crystal, theory, remark, distance to the nearest Cu atom (at its lowest site) [Å], height above the clean surface's outermost atom (at its lowest site) [Å], Bader charge (at its lowest site) [e], magnitude of its Hirshfeld spin moment (at its lowest site) [μB]
single Co adatom on Cu(111) with Ga in a quarter of its top layer, r2SCAN+rVV10, the added element's arrangement is assumed, 2.37, 1.66, 0.23, 2.12